Simulation summary

Formula  Symmetry  System  Functional  Density of states within about 0.4 eV of the Fermi level [states/eV per atom]
C15 HfZn2  Fd-3m  niobium-for-hafnium substitution, 1-in-8 replacement  DFT (r2SCAN)  0.872
InSn4  Ccce  -  DFT (r2SCAN)  0.509